Simulation summary

crystal  system  functional  remark  molecular adsorption energy (negative if bound) [eV]
SiOCH model surface of methylated a-SiO₂ (2.8 Si-CH₃/nm², 1.4 OH/nm²)  SiHCl3 adsorbed, in-plane cell area 1.45 nm²  optB88-vdW//r²SCAN+rVV10  not checked against measurements; one patch of a glass that a learned potential made; the slab may have a lower form  -0.65